First-principles data

formula  space group  system  theory  remark  result
SrYPd4In2  P-6m2  (10-11) surface, ending in Sr over Pd and, on the other side, ending in In over Y  r²SCAN  -  mean specific surface energy 1.14 J m-2; average of the principal surface stresses (mean of both faces, tension positive) 0.9 N/m
diamond-cubic Si  -  V_Si-mediated In_Si diffusion, q = 0, unpaired electrons: 1  RPA+ on r²SCAN's orbitals  r2SCAN's gap at that k-point is only 0.32 eV in one structure, and the RPA is unsure at small gaps; r2SCAN's own value at that k-point differs by 0.41 eV from that with the cell's usual sampling, so the defect's levels disperse or its state differs; The program warned of lost_moment; this method missed its lab check  ΔEm for three-dimensional migration 2.51 eV
ZnBeTe2  Pmn21  N_Te, 2a (0, 0.43, 0.86)  HSE06  -  trap level Et − Ev (-1/0) 0.06 eV; trap depth Ec − Et (-1/0) 2.51 eV
Mg3ZnO4  Pmmm  Al_Zn, under the most favorable growth conditions for the defect  r²SCAN with HSE06 band edges  -  formation energy E_f of the defect with charge +1 for a Fermi level at the top of the valence band -2.53 eV; formation energy E_f of the defect with charge 0 for a Fermi level at the top of the valence band 2.31 eV